r2SCAN meta-GGA predicts that m-ZrO<sub>2</sub> (space group P21/c) with substitutional Al at 3.12% and Ga at 3.12% of cation sites plus charge-compensating vacancies at 1.56% of O sites (fully relaxed, single Zr<sub>30</sub>AlGaO<sub>63</sub> SQS) has an orientationally averaged static dielectric constant, clamped cell of 19.6, a minimum principal value of the static relative permittivity tensor at fixed strain of 16.5, a middle principal static relative permittivity at fixed strain of 20.2 and a largest principal static dielectric constant at fixed strain of 22.0.
binary-encounter-Bethe (BEB) theory on Hartree-Fock orbitals with an ωB97M-V threshold predicts that gaseous AlMeCl2 (name: dichloro(methyl)aluminium) (remark: not checked against measurements) has a rate coefficient for ionization by electron impact (Maxwell–Boltzmann distribution, k_BT_e = 2 eV) of 1.6e-16 m³/s, a rate coefficient for ionization by electron impact (Maxwell–Boltzmann distribution, k_BT_e = 3 eV) of 1.8e-15 m³/s, a rate coefficient for ionization by electron impact (Maxwell–Boltzmann distribution, k_BT_e = 5 eV) of 1.4e-14 m³/s and a rate coefficient for ionization by electron impact (Maxwell–Boltzmann distribution, k_BT_e = 10 eV) of 7.9e-14 m³/s.
HSE06 hybrid DFT gives As on Al's site in zinc-blende AlAs [F-43m] (in its lowest form at each charge) (remark: not checked against measurements) an E<sub>f</sub>(strained) − E<sub>f</sub>(unstrained) for q = +2 at E<sub>F</sub> = E<sub>VBM</sub>, hydrostatic ΔV/V<sub>0</sub> = -1.5% of 18 meV, an E<sub>f</sub>(strained) − E<sub>f</sub>(unstrained) for q = +2 at E<sub>F</sub> = E<sub>VBM</sub>, hydrostatic ΔV/V<sub>0</sub> = +1.5% of -16 meV, a change in defect formation energy at -2% biaxial strain in the (001) plane for charge state +2, with the Fermi level at the VBM of 170 meV, a change in defect formation energy at +2% biaxial strain in the (001) plane for charge state +2, with the Fermi level at the VBM of 225 meV, a change in defect formation energy at -1% strain under uniaxial stress along [110], charge state +2, Fermi level at the VBM of 129 meV and a change in defect formation energy at +1% strain under uniaxial stress along [110], charge state +2, Fermi level at the VBM of 56 meV.
HSE06 hybrid DFT gives Cr on the Si site in low quartz (silicon dioxide) (charge +1, spin 1/2, about C2 symmetry, nucleus: O with 2 Si at 1.60 to 1.63 Å, 3.5 Å from the atom with the most spin, mean of 2 alike) a ¹⁷O A-tensor eigenvalue of smallest magnitude of -0.54 MHz, an oxygen-17 hyperfine interaction tensor eigenvalue with the middle absolute value of -0.63 MHz, a largest-magnitude principal value of the ¹⁷O hyperfine tensor of -1.90 MHz and a core-polarisation term of the isotropic ¹⁷O HFCC of 0.11 MHz.
r2SCAN meta-GGA predicts that Sn at the coincidence interface of Cu(111) with Si-terminated 3C-SiC(111) (one solute atom per 0.72 nm², matched at 13:9 surface cells, rotated by 13.9°, SiC strained by -1.4% and -1.4%) (remark: not checked against measurements; an idealized interface, with no sites tried inside the SiC) has a ΔE<sub>seg</sub> for the most stable segregation site, bulk Cu substitutional reference (negative = attractive) of -0.29 eV.
HSE06 hybrid DFT gives Ir on Ga's site in InGaZnO4 [P2/m] (with its cations ordered, net spin 1 μB at charge +1 and 2 μB at charge 0) a configuration coordinate displacement ΔQ for the +1/0 transition of 2.17 amu^½ Å and a maximum displacement of any atom between the q = +1 and q = 0 geometries of 0.22 Å.
r2SCAN meta-GGA predicts that Mn at the Σ7 (321)[-111] symmetric tilt grain boundary in fcc Ir (one solute atom per 0.83 nm²) (remark: not checked against measurements) has a ΔE<sub>seg</sub>,FS from substitutional bulk Ir, minimum-energy site on either fracture surface, negative if bound of -0.93 eV.
r²SCAN-D4//ωB97X-D3(BJ) predicts that the gas-phase ion-pair formation e⁻ + GeH2FCl → GeHFCl⁺ + H⁻ + e⁻ (remark: not checked against measurements) has a 0 K thermochemical threshold energy of 11.27 eV.
B2GP-PLYP-D3(BJ)//ωB97X-D3(BJ) predicts that dissociative electron capture by gaseous InClBr to give InBr⁻ and atomic chlorine (remark: not checked against measurements) has a 0 K thermochemical threshold energy of 1.32 eV.
r²SCAN-D4//ωB97X-D3(BJ) gives the TiClBr<sub>2</sub> + Cl⁻ channel of DEA to gaseous TiCl<sub>2</sub>Br<sub>2</sub> (remark: not checked against measurements) a 0 K thermochemical threshold energy of 0.59 eV.
harmonic transition-state theory on RPBE//rev-vdW-DF2 predicts that the reaction SiHOC(CH3)(CHC(CH3)(O))* → SiOC(CH3)(CHC(CH3)(O))* + H* on Si-terminated MnP-type RhSi(011) (axes b < a < c) has a lg(k<sub>fwd</sub>/s⁻¹) at 200 °C of 6.6, a lg(k<sub>fwd</sub>/s⁻¹) at 300 °C of 7.8, a lg(k<sub>fwd</sub>/s⁻¹) at 400 °C of 8.7 and a log10 of the reverse rate constant in s⁻¹ at 300 °C, per site at unit coverages of 11.9.
RPBE predicts that N at the coincidence interface of Mo(110) with N-terminated WC-type TaN(0001) (one solute per 1.05 nm² of interface, lattice-matched at 15:14 surface cells with a 0.4° twist, mismatch strain of 1.4% and -0.7% taken up by TaN) (remark: the same calculation in r2SCAN missed its lab check; an idealized interface, with no sites tried inside the TaN; the fracture surfaces are metastable) has a Rice-Wang embrittlement energy per solute atom, signed negative for embrittlers and positive for cohesion enhancers, solute ending up on the Mo fracture surface of -0.68 eV.
r²SCAN+rVV10 predicts that layered hexagonal (held flat) ZnO with Sr on 8.33% of the cation sites (stress-free, one quasi-random Zn44Sr4O48 cell) has an effective coordination number (ECN) of Zn of 4.2, an average first-shell bond length of Zn of 2.022 Å, an effective coordination number (ECN) of Sr of 4.9, an average first-shell bond length of Sr of 2.346 Å, an effective coordination number (ECN) of O of 4.1 and an average first-shell bond length of O of 2.030 Å.
r²SCAN+rVV10 predicts that a silicon adatom on cobalt (0001) (remark: not checked against measurements) has an E<sub>ads</sub> (vs. isolated atom, negative = bound) of -4.976 eV.
rev-vdW-DF2 predicts that SiCl<sub>2</sub>OCH(CH<sub>3</sub>)<sub>2</sub>* → SiClOCH(CH<sub>3</sub>)<sub>2</sub>* + Cl* on the Si-terminated C54-TiSi<sub>2</sub>(111) surface has a Si-Cl bond length in the transition state (breaking bond) of 2.75 Å, a magnitude of the imaginary frequency at the transition state in the rigid-slab approximation of 47 cm^-1, a total net Bader charge of the adsorbed species in the TS geometry of -0.72 e and a ZPE correction to the forward barrier of -0.02 eV.
r2SCAN meta-GGA gives Ca on the Si site in alpha-silicon nitride (Wyckoff position 6c, coordinated by 4 N at an average distance of 1.74 Å) (remark: this charge state isn't settled) a nearest-neighbour Ca–N distance, charge state -2 of 2.26 Å and an off-centre displacement of the Ca atom at charge -2 of 2.06 Å.